DFT results

Formula & Case & Method & Remark & Result \\
\hline
fourth transition state in the aqueous cleavage of the Si-O bond of Si(OSiH3)F2-OSiH3 (a cluster model of SiO2) by acid hydrolysis with H3O⁺ & 6 further explicit waters, etchant at 1 mol/L, associative path; at this point: Si-O breaks & ωB97M-V/SMD//B3LYP-D4 & - & Si-O Wiberg bond order (bond to the leaving group) 0.20; intrinsic atomic orbital charge on the central Si 2.01 e; intrinsic atomic orbital charge on the leaving O -0.87 e \\
the second intermediate in the aqueous cleavage of the Si-O bond of Si(OH)F2-OSiH3 (a cluster model of SiO2) by acid hydrolysis with H3O⁺ & 1 further explicit water, etchant at 1 mol/L, associative path; at this point: adduct & ωB97M-V/SMD//B3LYP-D4 & - & Si-O Wiberg bond order (bond to the leaving group) 0.41; intrinsic atomic orbital charge on the central Si 2.03 e; intrinsic atomic orbital charge on the leaving O -0.80 e \\
the third transition state in the aqueous cleavage of the Si-O bond of SiF3-OSiH3 (a cluster model of SiO2) by water (helped by acetic acid) & 3 further explicit waters, etchant at 1 mol/L, associative path; at this point: 2 H transfers & ωB97M-V/SMD//B3LYP-D4 & - & Si-O Wiberg bond order (bond to the leaving group) 0.44; intrinsic atomic orbital charge on the central Si 1.96 e; intrinsic atomic orbital charge on the leaving O -0.88 e \\
second transition state in the aqueous cleavage of the Si-O bond of Si(OH)3-OSi(CH3)3 (a cluster model of a silylated oxide or low-k film) by HF2⁻ & 3 further explicit waters, etchant at 1 mol/L, associative path; at this point: Si-O breaks & ωB97M-V/SMD//B3LYP-D4 & - & Si-O Wiberg bond order (bond to the leaving group) 0.22; intrinsic atomic orbital charge on the central Si 1.94 e; intrinsic atomic orbital charge on the leaving O -0.85 e \\
intermediate of water-driven cleavage of the Si-O linkage of the SiO$_2$ cluster model Si(OH)F$_2$-OSiH$_3$ in the aqueous phase & no further explicit waters, etchant at 1 mol/L, associative path; at this point: adduct & ωB97M-V/SMD//B3LYP-D4 & - & Si-O Wiberg bond order (bond to the leaving group) 0.71; intrinsic atomic orbital charge on the central Si 2.00 e; intrinsic atomic orbital charge on the leaving O -1.03 e \\
third intermediate in the aqueous cleavage of the Si-O bond of Si(OH)F2-OSi(OH)3 (a cluster model of SiO2) by HO2⁻ (keeping its O-O bond) & 3 further explicit waters, etchant at 1 mol/L, associative path; at this point: adduct & ωB97M-V/SMD//B3LYP-D4 & - & Si-O Wiberg bond order (bond to the leaving group) 0.36; intrinsic atomic orbital charge on the central Si 1.89 e; intrinsic atomic orbital charge on the leaving O -0.85 e \\
the second intermediate in the aqueous cleavage of the Si-O bond of Si(OH)F2-OSiH3 (a cluster model of SiO2) by water & 6 further explicit waters, in pure water, associative path; at this point: adduct & ωB97M-V/SMD//B3LYP-D4 & - & Si-O Wiberg bond order (bond to the leaving group) 0.69; intrinsic atomic orbital charge on the central Si 1.95 e; intrinsic atomic orbital charge on the leaving O -1.02 e \\
first transition state in the aqueous acid hydrolysis of the Si-O bond of Si(GeH$_3$)$_3$-OH (a cluster model of SiGe) with H$_3$O⁺ & 3 further explicit waters, etchant at 1 mol/L, associative path; at this point: Si-O forms and H transfer & ωB97M-V/SMD//B3LYP-D4 & - & Si-O Wiberg bond order (bond to the leaving group) 0.51; intrinsic atomic orbital charge on the central Si 0.52 e; intrinsic atomic orbital charge on the leaving O -0.72 e; Si-O Wiberg bond order (forming bond) 0.15 \\
intermediate in the aqueous cleavage of the Si-O bond of Si(OH)2-O in the ring Si(OH)2O(SiH2O)2 (a cluster model of strained SiO2) by HF2⁻ with NH4⁺ & 3 further explicit waters, etchant at 1 mol/L, its parts already together, associative path; at this point: adduct & ωB97M-V/SMD//B3LYP-D4 & - & Si-O Wiberg bond order (bond to the leaving group) 0.67; intrinsic atomic orbital charge on the central Si 1.89 e; intrinsic atomic orbital charge on the leaving O -1.02 e; Si-F Wiberg bond order (new bond) 0.44 \\
second transition state in the aqueous cleavage of the Si-O bond of Si(OSiH3)(OH)F-OSiH3 (a cluster model of SiO2) by F⁻ with NH4⁺ & 3 further explicit waters, etchant at 1 mol/L, its parts already together, associative path; at this point: 2 H transfers & ωB97M-V/SMD//B3LYP-D4 & - & Si-O Wiberg bond order (bond to the leaving group) 0.41; intrinsic atomic orbital charge on the central Si 1.96 e; intrinsic atomic orbital charge on the leaving O -0.89 e \\
second transition state in the aqueous cleavage of the Si-O bond of Si-OH at a corner of the cage Si4O6, whose other corners bear H (a cluster model of SiO2) by water (helped by H3PO4) & 3 further explicit waters, etchant at 1 mol/L, associative path; at this point: 2 H transfers & ωB97M-V/SMD//B3LYP-D4 & a structure keeps a stray imaginary mode & Si-O Wiberg bond order (bond to the leaving group) 0.77; intrinsic atomic orbital charge on the central Si 1.86 e; intrinsic atomic orbital charge on the leaving O -0.89 e \\
intermediate II of the aqueous-phase, H$_3$PO$_4$-assisted hydrolysis of Si–O in SiF$_3$–OSiF$_3$ (SiO$_2$ cluster) & 3 further explicit waters, etchant at 1 mol/L, associative path; at this point: adduct & ωB97M-V/SMD//B3LYP-D4 & - & Si-O Wiberg bond order (bond to the leaving group) 0.62; intrinsic atomic orbital charge on the central Si 2.02 e; intrinsic atomic orbital charge on the leaving O -1.02 e \\
first intermediate in the aqueous cleavage of the Si-O bond of Si(OSiH3)3-OSiH3 (a cluster model of SiO2) by two HF & 3 further explicit waters, etchant at 1 mol/L, its parts already together, associative path; at this point: adduct & ωB97M-V/SMD//B3LYP-D4 & - & Si-O Wiberg bond order (bond to the leaving group) 0.68; intrinsic atomic orbital charge on the central Si 1.88 e; intrinsic atomic orbital charge on the leaving O -1.00 e; Si-F Wiberg bond order (new bond) 0.46 \\
intermediate in the aqueous cleavage of the Si-O bond of Si(OH)3-OH by OH⁻ & 6 further explicit waters, etchant at 1 mol/L, associative path; at this point: adduct & ωB97M-V/SMD//B3LYP-D4 & - & Si-O Wiberg bond order (bond to the leaving group) 0.55; intrinsic atomic orbital charge on the central Si 1.86 e; intrinsic atomic orbital charge on the leaving O -0.91 e \\
first transition state in the aqueous cleavage of the Si-O bond of Si(OH)-O at a bridgehead of the cage Si(OSiH2O)3SiH (a cluster model of SiO2) by water (helped by H3PO4) & 3 further explicit waters, etchant at 1 mol/L, associative path; at this point: Si-O forms and H transfer & ωB97M-V/SMD//B3LYP-D4 & - & Si-O Wiberg bond order (bond to the leaving group) 0.67; intrinsic atomic orbital charge on the central Si 1.86 e; intrinsic atomic orbital charge on the leaving O -1.01 e; Si-O Wiberg bond order (forming bond) 0.42 \\
second transition state in the aqueous cleavage of the Si-O bond of Si(NH2)2(OH)-OSiH3 (a cluster model of silicon oxynitride) by water (helped by NH3) & 3 further explicit waters, etchant at 1 mol/L, associative path; at this point: H transfer & ωB97M-V/SMD//B3LYP-D4 & - & Si-O Wiberg bond order (bond to the leaving group) 0.57; intrinsic atomic orbital charge on the central Si 1.80 e; intrinsic atomic orbital charge on the leaving O -1.03 e \\
third transition structure of aqueous HF cleaving the Si-O bond of Si(OH)$_3$-OSi(OSiH$_3$)$_3$ (SiO$_2$ cluster model) with H$_3$O⁺ present & 3 further explicit waters, etchant at 1 mol/L, its parts already together, associative path; at this point: Si-O breaks & ωB97M-V/SMD//B3LYP-D4 & - & Si-O Wiberg bond order (bond to the leaving group) 0.20; intrinsic atomic orbital charge on the central Si 1.97 e; intrinsic atomic orbital charge on the leaving O -0.86 e \\
fourth transition state (TS4) of water attack on the Si-O bond of the SiO$_2$ model cluster SiF$_3$-OSi(OH)$_3$ in aqueous solution & 4 further explicit waters, in pure water, associative path; at this point: Si-O breaks & ωB97M-V/SMD//B3LYP-D4 & - & Si-O Wiberg bond order (bond to the leaving group) 0.16; intrinsic atomic orbital charge on the central Si 2.08 e; intrinsic atomic orbital charge on the leaving O -0.90 e \\
first intermediate in the aqueous cleavage of the Si-O bond of Si(OH)3-OH by water (helped by H2SO4) & 3 further explicit waters, etchant at 1 mol/L, its parts already together, associative path; at this point: adduct & ωB97M-V/SMD//B3LYP-D4 & - & Si-O Wiberg bond order (bond to the leaving group) 0.42; intrinsic atomic orbital charge on the central Si 1.89 e; intrinsic atomic orbital charge on the leaving O -0.70 e \\
third intermediate in the aqueous cleavage of the Si-O bond of Si(OH)3-OHf(OH)3 (a cluster model of a silicate of Hf) by H3PO4 & 3 further explicit waters, etchant at 1 mol/L, associative path; at this point: adduct & ωB97M-V/SMD//B3LYP-D4 & - & Si-O Wiberg bond order (bond to the leaving group) 0.46; intrinsic atomic orbital charge on the central Si 1.89 e; intrinsic atomic orbital charge on the leaving O -0.82 e \\
third stable intermediate on the aqueous HF pathway for Si-O bond breaking in Si(OH)F$_2$-OSiH$_3$ as a cluster model of SiO$_2$ & 1 further explicit water, etchant at 1 mol/L, associative path; at this point: adduct & ωB97M-V/SMD//B3LYP-D4 & - & Si-O Wiberg bond order (bond to the leaving group) 0.40; intrinsic atomic orbital charge on the central Si 2.04 e; intrinsic atomic orbital charge on the leaving O -0.85 e \\
first intermediate in HF-induced Si–O bond rupture in water for a SiF$_3$–OSi(OH)$_3$ cluster representing SiO$_2$ & 2 further explicit waters, etchant at 1 mol/L, associative path; at this point: adduct & ωB97M-V/SMD//B3LYP-D4 & - & Si-O Wiberg bond order (bond to the leaving group) 0.67; intrinsic atomic orbital charge on the central Si 2.06 e; intrinsic atomic orbital charge on the leaving O -1.03 e \\
second transition state in the aqueous cleavage of the Si-O bond of SiF3-OSn(OH)3 (a cluster model of a silicate of Sn) by water & 3 further explicit waters, in pure water, associative path; at this point: H transfer & ωB97M-V/SMD//B3LYP-D4 & - & Si-O Wiberg bond order (bond to the leaving group) 0.79; intrinsic atomic orbital charge on the central Si 2.00 e; intrinsic atomic orbital charge on the leaving O -1.05 e \\
the first transition state in the aqueous cleavage of the Si-O bond of Si(OH)F2-OSi(OH)3 (a cluster model of SiO2) by two HF & 3 further explicit waters, etchant at 1 mol/L, its parts already together, associative path; at this point: Si-F forms & ωB97M-V/SMD//B3LYP-D4 & - & Si-O Wiberg bond order (bond to the leaving group) 0.72; intrinsic atomic orbital charge on the central Si 2.04 e; intrinsic atomic orbital charge on the leaving O -1.02 e; Si-F Wiberg bond order (forming bond) 0.20 \\